Relaxed structures from a DFT study of the Cd vacancy at the Cd core of the 30° Shockley partial in CdTe (F-43m)

They can include metastable forms and reference structures, such as a clean host or a free molecule. Learned potentials proposed many of the starting structures, and made any amorphous part.

The defect in the perfect supercell (Cd287Te288, charge +2, net moment 1.8 μB), relaxed in r2SCAN:
575
Lattice="24.0947 -22.7167 0 24.0947 22.7167 0 0 0 18.5481" pbc="T T T"
Cd 26.773 -18.933 -0.001
Te 26.778 -16.091 -0.001
Cd 21.423 -15.147 -0.002
Cd 29.457 -15.144 0.001
Te 29.463 -12.303 -0.001
Cd 24.103 -11.357 0
Te 16.067 -8.52 -0.001
Te 24.107 -8.516 0
Cd 10.706 -7.578 -0.002
Cd 18.745 -7.571 0
Cd 26.788 -7.571 0
Te 10.707 -4.737 -0.001
Te 18.743 -4.729 0.001
Te 26.781 -4.732 0
Cd 5.349 -3.791 -0.002
Cd 13.384 -3.788 0
Cd 21.421 -3.781 0.001
Te 5.352 -0.95 -0.001
Te 29.455 -0.95 -0.001
Te 13.385 -0.946 0.001
Te 21.417 -0.94 0.002
Cd 8.029 -0.001 0
Cd 16.061 0.004 0.001
Cd 24.097 0.003 0.001
Te 8.033 2.84 0.001
Te 16.061 2.847 0.001
Te 24.093 2.843 0
Cd 10.709 3.792 0.002
Cd 18.736 3.802 0
Cd 26.773 3.786 -0.001
Te 10.714 6.633 0.002
Te 26.769 6.626 -0.001
Cd 21.41 7.587 -0.002
Cd 38.889 -7.627 2.208
Cd 22.759 -18.932 2.317
Te 22.762 -16.091 2.316
Te 30.791 -16.093 2.32
Cd 17.407 -15.15 2.315
Cd 25.44 -15.144 2.318
Te 17.408 -12.307 2.315
Te 25.444 -12.303 2.317
Te 33.475 -12.301 2.318
Cd 20.086 -11.358 2.317
Cd 28.124 -11.357 2.319
Cd 36.156 -11.336 2.298
Te 12.048 -8.524 2.317
Te 20.088 -8.516 2.318
Te 28.137 -8.517 2.314
Te 36.16 -8.504 2.304
Cd 14.726 -7.575 2.318
Cd 22.767 -7.569 2.319
Cd 30.824 -7.575 2.307
Te 38.811 -4.76 2.299
Te 6.688 -4.74 2.317
Te 14.725 -4.733 2.319
Te 22.761 -4.728 2.32
Te 30.804 -4.736 2.315
Cd 9.365 -3.791 2.318
Cd 17.402 -3.783 2.319
Cd 25.441 -3.784 2.319
Cd 33.492 -3.807 2.3
Cd 41.478 -3.81 2.292
Te 1.333 -0.951 2.316
Te 9.367 -0.951 2.318
Te 33.474 -0.962 2.311
Te 41.496 -0.96 2.311
Te 17.401 -0.942 2.32
Te 25.436 -0.944 2.32
Cd 4.012 -0.004 2.318
Cd 12.043 0 2.319
Cd 20.078 0.009 2.32
Cd 28.116 -0.003 2.317
Cd 36.158 -0.036 2.3
Cd 44.168 -0.007 2.314
Te 4.015 2.836 2.318
Te 12.046 2.841 2.32
Te 28.112 2.838 2.318
Te 36.152 2.812 2.307
Te 44.176 2.835 2.315
Te 20.074 2.851 2.319
Cd 6.692 3.784 2.32
Cd 14.72 3.795 2.319
Cd 22.754 3.792 2.318
Cd 30.791 3.779 2.315
Cd 38.824 3.773 2.313
Te 14.718 6.636 2.316
Te 22.749 6.633 2.317
Te 30.789 6.62 2.316
Te 38.825 6.616 2.313
Cd 9.373 7.578 2.32
Cd 17.387 7.604 2.307
Cd 25.429 7.574 2.317
Cd 33.468 7.561 2.316
Te 17.377 10.444 2.295
Te 25.424 10.414 2.314
Te 33.467 10.402 2.316
Cd 20.057 11.373 2.311
Cd 28.104 11.354 2.315
Cd 36.143 11.351 2.316
Te 20.036 14.209 2.288
Te 28.099 14.194 2.314
Cd 22.719 15.144 2.301
Cd 30.779 15.136 2.316
Te 22.741 17.983 2.31
Cd 25.421 18.926 2.314
Te 24.096 -19.879 4.635
Cd 26.773 -18.932 4.637
Te 18.747 -16.091 4.634
Te 26.775 -16.092 4.637
Cd 21.425 -15.143 4.635
Cd 29.453 -15.146 4.638
Te 13.392 -12.311 4.633
Te 21.427 -12.302 4.635
Te 29.457 -12.306 4.638
Cd 16.069 -11.361 4.635
Cd 24.105 -11.355 4.637
Cd 32.136 -11.36 4.635
Te 16.069 -8.519 4.636
Te 24.112 -8.515 4.636
Te 32.141 -8.52 4.637
Cd 10.703 -7.58 4.636
Cd 18.747 -7.57 4.638
Cd 26.794 -7.572 4.633
Cd 34.825 -7.58 4.621
Te 10.705 -4.739 4.636
Te 18.744 -4.728 4.638
Te 26.783 -4.732 4.637
Te 34.81 -4.738 4.635
Te 42.825 -4.733 4.626
Cd 5.346 -3.793 4.635
Cd 13.382 -3.788 4.637
Cd 21.422 -3.779 4.639
Cd 29.464 -3.791 4.633
Cd 37.495 -3.807 4.615
Te 5.35 -0.953 4.636
Te 29.457 -0.95 4.635
Te 37.488 -0.961 4.63
Te 13.383 -0.947 4.638
Te 21.416 -0.938 4.64
Te 45.51 -0.949 4.633
Cd 8.027 -0.005 4.638
Cd 16.059 0.005 4.638
Cd 24.097 0.004 4.638
Cd 32.137 -0.012 4.63
Cd 40.164 -0.01 4.628
Te 8.03 2.835 4.638
Te 16.059 2.847 4.638
Te 24.092 2.845 4.638
Te 32.134 2.83 4.632
Te 40.164 2.833 4.632
Cd 10.705 3.786 4.639
Cd 18.733 3.803 4.635
Cd 26.772 3.786 4.637
Cd 34.814 3.766 4.627
Cd 42.84 3.784 4.634
Te 10.709 6.625 4.638
Te 18.726 6.646 4.63
Te 26.768 6.626 4.636
Te 34.811 6.61 4.631
Cd 13.383 7.582 4.638
Cd 21.407 7.582 4.634
Cd 29.448 7.566 4.636
Cd 37.486 7.564 4.633
Te 13.381 10.419 4.632
Te 21.401 10.422 4.63
Te 29.445 10.407 4.635
Cd 32.124 11.348 4.635
Cd 16.058 11.37 4.631
Cd 24.082 11.362 4.631
Te 16.047 14.206 4.62
Te 24.069 14.201 4.624
Te 32.12 14.189 4.636
Cd 18.725 15.143 4.625
Cd 26.752 15.14 4.63
Te 26.761 17.979 4.633
Cd 21.405 18.927 4.632
Cd 24.092 22.714 4.636
Cd 22.759 -18.93 6.954
Te 22.761 -16.09 6.954
Te 30.79 -16.094 6.957
Cd 17.409 -15.145 6.953
Cd 25.439 -15.144 6.956
Te 17.41 -12.304 6.953
Te 25.442 -12.303 6.956
Te 33.469 -12.305 6.958
Cd 20.088 -11.355 6.954
Cd 28.121 -11.359 6.957
Te 12.048 -8.525 6.954
Te 20.092 -8.514 6.956
Te 28.126 -8.519 6.957
Te 36.141 -8.519 6.957
Cd 14.725 -7.575 6.954
Cd 22.772 -7.568 6.956
Cd 30.807 -7.576 6.958
Cd 38.817 -7.572 6.955
Te 6.685 -4.741 6.954
Te 14.724 -4.734 6.955
Te 22.764 -4.727 6.957
Te 30.797 -4.736 6.956
Te 38.818 -4.732 6.952
Cd 9.363 -3.793 6.955
Cd 17.401 -3.782 6.956
Cd 25.445 -3.785 6.957
Cd 33.477 -3.794 6.954
Cd 41.498 -3.794 6.952
Te 9.366 -0.953 6.956
Te 33.473 -0.953 6.953
Te 41.498 -0.95 6.952
Te 1.336 -0.949 6.954
Te 17.399 -0.94 6.957
Te 25.438 -0.945 6.956
Cd 4.013 -0.003 6.955
Cd 12.042 -0.003 6.956
Cd 20.075 0.013 6.957
Cd 28.118 -0.003 6.955
Cd 36.154 -0.015 6.951
Cd 44.173 -0.002 6.953
Te 4.016 2.836 6.955
Te 12.044 2.838 6.957
Te 28.114 2.837 6.954
Te 36.151 2.828 6.951
Te 44.177 2.839 6.953
Te 20.07 2.856 6.957
Cd 6.693 3.784 6.957
Cd 14.718 3.791 6.957
Cd 22.751 3.794 6.956
Cd 30.794 3.776 6.953
Cd 38.827 3.779 6.952
Te 14.718 6.631 6.958
Te 22.745 6.635 6.955
Te 30.791 6.617 6.952
Te 38.827 6.621 6.952
Cd 9.372 7.573 6.958
Cd 17.393 7.582 6.957
Cd 25.426 7.575 6.954
Cd 33.471 7.556 6.952
Te 17.389 10.422 6.957
Te 25.42 10.416 6.953
Te 33.468 10.399 6.952
Cd 12.055 11.359 6.958
Cd 20.066 11.365 6.954
Cd 28.102 11.355 6.952
Cd 36.144 11.35 6.952
Te 20.063 14.203 6.951
Te 28.092 14.195 6.952
Cd 22.742 15.146 6.951
Cd 30.774 15.135 6.953
Te 22.747 17.985 6.952
Cd 25.425 18.929 6.953
Te 24.096 -19.878 9.272
Cd 26.774 -18.932 9.274
Te 18.747 -16.091 9.272
Te 26.776 -16.091 9.274
Cd 21.425 -15.143 9.273
Cd 29.454 -15.146 9.275
Te 13.392 -12.311 9.272
Te 21.427 -12.301 9.274
Te 29.458 -12.305 9.276
Cd 16.069 -11.36 9.272
Cd 24.106 -11.355 9.275
Cd 32.138 -11.36 9.28
Te 16.069 -8.519 9.273
Te 24.113 -8.514 9.277
Te 32.143 -8.52 9.279
Cd 10.703 -7.58 9.271
Cd 18.747 -7.569 9.273
Cd 26.795 -7.572 9.281
Cd 34.828 -7.578 9.294
Te 10.705 -4.739 9.273
Te 18.743 -4.728 9.274
Te 26.784 -4.732 9.277
Te 34.811 -4.737 9.274
Te 42.826 -4.732 9.277
Cd 5.347 -3.792 9.273
Cd 13.382 -3.788 9.274
Cd 21.421 -3.779 9.274
Cd 29.465 -3.79 9.28
Cd 37.496 -3.804 9.289
Te 5.351 -0.953 9.274
Te 29.457 -0.95 9.275
Te 37.488 -0.959 9.273
Te 13.384 -0.947 9.275
Te 21.417 -0.937 9.274
Te 45.511 -0.948 9.272
Cd -0.002 -0.002 9.272
Cd 8.028 -0.004 9.274
Cd 16.059 0.006 9.276
Cd 24.097 0.004 9.274
Cd 32.138 -0.011 9.276
Cd 40.164 -0.009 9.274
Te 8.031 2.836 9.275
Te 16.059 2.848 9.278
Te 24.093 2.845 9.273
Te 32.134 2.83 9.273
Te 40.164 2.835 9.271
Cd 10.706 3.787 9.276
Cd 18.733 3.804 9.279
Cd 26.773 3.786 9.271
Cd 34.815 3.767 9.276
Cd 42.84 3.785 9.271
Te 10.709 6.626 9.277
Te 18.726 6.647 9.285
Te 26.768 6.626 9.271
Te 34.811 6.61 9.273
Cd 13.383 7.583 9.278
Cd 21.407 7.581 9.276
Cd 29.448 7.566 9.27
Cd 37.486 7.564 9.271
Te 13.382 10.42 9.284
Te 21.402 10.421 9.277
Te 29.445 10.407 9.27
Cd 32.124 11.348 9.269
Cd 16.058 11.372 9.284
Cd 24.082 11.362 9.274
Te 16.049 14.208 9.289
Te 24.07 14.201 9.279
Te 32.12 14.189 9.27
Cd 18.726 15.143 9.277
Cd 26.752 15.14 9.274
Te 26.762 17.98 9.273
Cd 21.406 18.927 9.272
Cd 22.76 -18.931 11.591
Te 22.763 -16.09 11.592
Te 30.793 -16.091 11.594
Cd 17.407 -15.149 11.59
Cd 25.442 -15.143 11.593
Te 17.408 -12.307 11.591
Te 25.446 -12.301 11.594
Te 33.477 -12.3 11.598
Cd 20.086 -11.357 11.591
Cd 28.126 -11.356 11.595
Cd 36.158 -11.335 11.619
Te 12.047 -8.524 11.59
Te 20.088 -8.516 11.592
Te 28.14 -8.516 11.601
Te 36.165 -8.502 11.611
Cd 14.725 -7.575 11.59
Cd 22.767 -7.568 11.593
Cd 30.828 -7.574 11.61
Te 38.811 -4.756 11.606
Te 6.688 -4.74 11.591
Te 14.725 -4.733 11.592
Te 22.761 -4.728 11.593
Te 30.805 -4.735 11.598
Cd 9.365 -3.791 11.592
Cd 17.401 -3.783 11.592
Cd 25.441 -3.784 11.594
Cd 33.493 -3.804 11.61
Cd 41.48 -3.808 11.611
Te 9.368 -0.95 11.593
Te 33.474 -0.96 11.595
Te 41.497 -0.958 11.591
Te 1.335 -0.95 11.591
Te 17.401 -0.941 11.594
Te 25.437 -0.944 11.592
Cd 4.014 -0.003 11.592
Cd 12.044 0 11.593
Cd 20.077 0.009 11.594
Cd 28.116 -0.003 11.593
Cd 36.158 -0.034 11.603
Cd 44.17 -0.006 11.59
Te 4.016 2.837 11.593
Te 12.046 2.842 11.595
Te 28.112 2.838 11.59
Te 36.152 2.814 11.596
Te 44.177 2.837 11.59
Te 20.074 2.851 11.595
Cd 6.694 3.785 11.593
Cd 14.72 3.797 11.596
Cd 22.754 3.792 11.592
Cd 30.791 3.778 11.59
Cd 38.825 3.774 11.59
Te 14.718 6.639 11.601
Te 22.749 6.633 11.593
Te 30.789 6.619 11.589
Te 38.825 6.617 11.591
Cd 9.374 7.579 11.596
Cd 17.387 7.606 11.608
Cd 25.429 7.574 11.59
Cd 33.468 7.561 11.588
Te 17.376 10.447 11.62
Te 25.424 10.413 11.591
Te 33.467 10.402 11.589
Cd 20.057 11.372 11.597
Cd 28.104 11.354 11.589
Cd 36.143 11.351 11.589
Te 20.04 14.209 11.612
Te 28.099 14.194 11.59
Cd 22.721 15.145 11.601
Cd 30.779 15.136 11.59
Te 22.744 17.984 11.593
Cd 25.423 18.927 11.591
Cd 38.895 -7.621 11.701
Te 24.095 -19.88 13.91
Cd 26.775 -18.932 13.911
Te 18.745 -16.097 13.909
Te 26.779 -16.09 13.912
Cd 21.423 -15.147 13.909
Cd 29.459 -15.143 13.913
Te 13.39 -12.311 13.908
Te 21.425 -12.305 13.911
Te 29.466 -12.301 13.915
Cd 16.067 -11.361 13.908
Cd 24.104 -11.357 13.911
Cd 32.147 -11.35 13.92
Te 16.067 -8.52 13.91
Te 24.108 -8.516 13.912
Te 32.181 -8.513 13.925
Cd 10.706 -7.578 13.909
Cd 18.745 -7.571 13.91
Cd 26.789 -7.571 13.913
Te 34.837 -4.753 13.914
Te 42.815 -4.751 13.925
Te 10.707 -4.737 13.91
Te 18.743 -4.729 13.911
Te 26.782 -4.731 13.912
Cd 5.35 -3.79 13.909
Cd 13.384 -3.788 13.911
Cd 21.421 -3.781 13.911
Cd 29.464 -3.791 13.916
Te 37.493 -0.995 13.919
Te 45.507 -0.955 13.908
Te 5.353 -0.95 13.911
Te 13.385 -0.946 13.912
Te 21.418 -0.94 13.912
Te 29.456 -0.95 13.911
Cd 8.03 0 13.911
Cd 16.061 0.005 13.912
Cd 24.097 0.003 13.911
Cd 32.137 -0.012 13.914
Cd 40.158 -0.02 13.913
Te 8.034 2.841 13.913
Te 16.061 2.848 13.913
Te 24.093 2.843 13.911
Te 32.131 2.831 13.909
Te 40.162 2.825 13.909
Cd 10.71 3.793 13.913
Cd 18.736 3.803 13.914
Cd 26.773 3.786 13.909
Cd 34.809 3.77 13.908
Cd 42.839 3.777 13.909
Te 10.715 6.634 13.914
Te 18.731 6.644 13.918
Te 26.769 6.626 13.909
Te 34.809 6.613 13.908
Cd 13.387 7.606 13.919
Cd 21.41 7.587 13.912
Cd 29.448 7.567 13.907
Cd 37.484 7.564 13.907
Te 13.395 10.44 13.934
Te 21.401 10.424 13.915
Te 29.446 10.408 13.908
Cd 32.125 11.35 13.907
Cd 24.079 11.36 13.909
Cd 16.049 11.51 13.921
Te 24.076 14.199 13.912
Te 32.123 14.191 13.908
Cd 18.591 15.105 13.91
Cd 26.756 15.14 13.909
Te 26.765 17.98 13.909
Cd 21.39 18.918 13.911
Cd 24.091 22.712 13.909
Cd 34.899 -7.613 14.013
Cd 37.555 -3.857 14.01
Te 15.919 14.302 14.135
Cd 22.752 -18.941 16.228
Te 22.759 -16.097 16.228
Te 30.804 -16.08 16.231
Cd 17.406 -15.15 16.227
Cd 25.438 -15.148 16.229
Te 17.407 -12.308 16.227
Te 25.442 -12.305 16.23
Te 33.502 -12.279 16.233
Cd 20.085 -11.358 16.228
Cd 28.122 -11.358 16.231
Cd 36.159 -11.215 16.235
Te 12.048 -8.524 16.228
Te 20.086 -8.517 16.229
Te 28.132 -8.518 16.231
Te 36.408 -8.423 16.232
Cd 14.725 -7.575 16.228
Cd 22.766 -7.569 16.23
Cd 30.818 -7.578 16.231
Te 38.818 -5.011 16.227
Te 6.689 -4.739 16.228
Te 14.725 -4.733 16.23
Te 22.76 -4.729 16.23
Te 30.807 -4.736 16.23
Cd 41.37 -3.851 16.222
Cd 9.367 -3.79 16.229
Cd 17.402 -3.784 16.23
Cd 25.44 -3.785 16.23
Cd 33.503 -3.815 16.229
Te 33.475 -0.964 16.228
Te 41.484 -0.99 16.225
Te 1.337 -0.948 16.228
Te 9.369 -0.949 16.23
Te 17.401 -0.941 16.231
Te 25.436 -0.945 16.23
Cd 4.016 0.001 16.229
Cd 12.045 0 16.23
Cd 20.079 0.008 16.231
Cd 28.116 -0.003 16.229
Cd 36.157 -0.028 16.227
Cd 44.157 -0.028 16.226
Te 4.021 2.842 16.23
Te 12.047 2.843 16.232
Te 20.076 2.85 16.231
Te 28.112 2.838 16.228
Te 36.149 2.819 16.226
Te 44.169 2.82 16.227
Cd 6.699 3.794 16.231
Cd 14.722 3.796 16.232
Cd 22.755 3.793 16.229
Cd 30.791 3.779 16.227
Cd 38.823 3.773 16.226
Te 14.722 6.637 16.232
Te 22.75 6.633 16.229
Te 30.788 6.62 16.227
Te 38.824 6.616 16.226
Cd 9.39 7.596 16.232
Cd 17.389 7.615 16.232
Cd 25.429 7.574 16.227
Cd 33.467 7.561 16.226
Te 17.367 10.45 16.232
Te 25.425 10.414 16.227
Te 33.467 10.403 16.226
Cd 20.04 11.386 16.228
Cd 28.104 11.354 16.226
Cd 36.143 11.352 16.227
Te 20.034 14.218 16.223
Te 28.102 14.194 16.226
Cd 22.713 15.141 16.225
Cd 30.781 15.137 16.227
Te 22.746 17.982 16.226
Cd 25.425 18.928 16.227
Te 15.918 14.3 18.324
Cd 34.894 -7.62 18.446
Cd 37.55 -3.862 18.445
Te 24.094 -19.881 18.546
Te 18.745 -16.098 18.544
Te 13.39 -12.311 18.545
Te 21.424 -12.305 18.546
Cd 16.067 -11.361 18.546
Cd 32.144 -11.352 18.544
Te 32.175 -8.514 18.539
Te 34.834 -4.758 18.544
Te 42.812 -4.75 18.524
Cd 29.463 -3.792 18.544
Te 37.493 -0.999 18.532
Te 45.506 -0.956 18.545
Cd 32.136 -0.012 18.541
Cd 40.157 -0.023 18.538
Te 32.13 2.83 18.545
Te 40.161 2.823 18.542
Cd 34.809 3.77 18.544
Cd 42.837 3.776 18.544
Te 18.731 6.644 18.544
Te 34.808 6.612 18.544
Cd 13.386 7.603 18.546
Cd 29.448 7.567 18.546
Cd 37.484 7.564 18.545
Te 13.395 10.437 18.532
Te 21.4 10.424 18.54
Te 29.446 10.408 18.545
Cd 32.125 11.35 18.545
Cd 24.079 11.36 18.544
Cd 16.048 11.51 18.545
Te 24.075 14.199 18.539
Te 32.123 14.191 18.546
Cd 18.594 15.107 18.533
Cd 26.756 15.14 18.543
Te 26.764 17.98 18.545
Cd 21.387 18.916 18.538
Cd 24.089 22.711 18.545
